DFT results

At the RPBE level, a Si monomer on Cu(100) (remark: not checked against measurements) shows a ΔE_ads from the free atom (negative = exothermic) of -4.205 eV.
According to RPBE, a single adatom of Co on the Ru(0001) substrate capped with one pseudomorphic Pt layer (remark: the same calculation in r2SCAN+rVV10 missed its lab check on metal adatoms; the added element's arrangement is assumed) has a ΔE_ads from the free atom (negative = exothermic) of -2.806 eV.
According to RPBE, an isolated molybdenum adatom on the (111) surface of iridium subjected to 1.5% tensile biaxial strain (remark: the same calculation in r2SCAN+rVV10 missed its lab check on metal adatoms) has a ΔE_ads from the free atom (negative = exothermic) of -4.826 eV.
According to GGA-PBEsol, a single Nb adatom on Mo(110) (remark: the same calculation in r2SCAN+rVV10 missed its lab check on metal adatoms) has a ΔE_ads from the free atom (negative = exothermic) of -6.808 eV.
According to r2SCAN+rVV10, a single Cu adatom on two layers of pseudomorphic Nb on Ta(110) (remark: this method missed its lab check on metal adatoms; the added element's arrangement is assumed) has a ΔE_ads from the free atom (negative = exothermic) of -3.759 eV.
At the GGA-PBEsol level, a lone Mo adatom on the Mn-alloyed W(110) surface, with Mn in 25% of top-layer sites (remark: the same calculation in r2SCAN+rVV10 missed its lab check on metal adatoms; the added element's arrangement is assumed) shows a ΔE_ads from the free atom (negative = exothermic) of -6.570 eV.
At the HSE06+D3(BJ)//r2SCAN+rVV10 level, a single Cu adatom on Si(100)-(2×1), with one H on each dimer atom (remark: the same calculation in r2SCAN+rVV10 missed its lab check on metal adatoms; the adatom is metastable, as it's lower once it enters or rearranges the surface; may depend on the cell and k-mesh) shows a ΔE_ads from the free atom (negative = exothermic) of -1.191 eV.
At the rev-vdW-DF2 level, a single Ag adatom on clean TiN(100) (remark: the same calculation in r2SCAN+rVV10 missed its lab check on metal adatoms; the program warned about an electronic state) shows a ΔE_ads from the free atom (negative = exothermic) of -1.442 eV.
According to GGA-PBEsol, a Si monomer on Ag(111) (remark: not checked against measurements) has a ΔE_ads from the free atom (negative = exothermic) of -3.635 eV.
According to r2SCAN+rVV10, a lone Mo adatom on the Sn-alloyed Co(0001) surface, with Sn in 25% of top-layer sites (remark: this method missed its lab check on metal adatoms; the adatom is metastable, as it's lower once it enters or rearranges the surface; the added element's arrangement is assumed) has a ΔE_ads from the free atom (negative = exothermic) of -3.517 eV.